Computed values

Calculations on In7GaTeSe7 (space group P3m1) with PET-MAD-S 1.6+D3(BJ) (machine-learned potential) yield a bulk modulus of 29 GPa. With PET-MAD-S 1.6 (machine-learned potential), we obtain for Pb4SSe3 (space group Pmmm) a bulk modulus of 49 GPa. With GFN1-xTB (tight binding), we obtain for GeSi3C3Sn (space group P3m1) a bulk modulus of 140 GPa. Calculations on Pd (space group Fm-3m) with PET-MAD-S 1.6 (machine-learned potential) yield a bulk modulus of 174 GPa. Experiment gives it a bulk modulus of 193 GPa (fcc, 298 K, from elastic constants). With PET-MAD-S 1.6 (machine-learned potential), we obtain for cubic SrTiO3 (space group Pm-3m) a bulk modulus of 176 GPa. In the lab, it shows a bulk modulus of 176 GPa (tausonite, powder, isothermal, static compression). With DFT (PBEsol), we obtain for ordered InAs0.5Sb0.5 (space group P-4m2) a bulk modulus of 50 GPa. With DFT (PBEsol), we obtain for InGaAlAs3 (space group P3m1) a bulk modulus of 64 GPa. Calculations on InGaAsSb (space group Pmm2) with PET-OMAD-S (machine-learned potential) yield a bulk modulus of 50 GPa. Calculations on TiCuAl2 (space group P4/mmm) (in the unit cell of CoCuAl2) with SevenNet-0 (machine-learned potential) (remark: doubtful: it relaxed to a cell whose proportions differ from the given one's by over 8%) yield a bulk modulus of 229 GPa. Calculations on vacancy-ordered double perovskite Cs2SnI6 with DFT (PBEsol) yield a bulk modulus of 11 GPa. With EAM (force field), we obtain for Ti2NiAl5 (space group P2) a bulk modulus of 69 GPa. Calculations on Li2Pd3SN8 (space group R-3m) with MACE-MPA-0 (machine-learned potential) yield a bulk modulus of 96 GPa. With MACE-MPA-0 (machine-learned potential), we obtain for TiVC (space group R3m) a bulk modulus of 173 GPa. With PET-OMat-S (machine-learned potential), we obtain for L12 LaPb3 a bulk modulus of 44 GPa. With WC, we obtain for Ti3Sn (space group Pm-3m) a bulk modulus of 124 GPa. Calculations on t-HfO2 with DFT (PBEsol) yield a bulk modulus of 207 GPa. In the lab, HfO2 (PbCl2 type, Pnma) shows a bulk modulus of 340 GPa.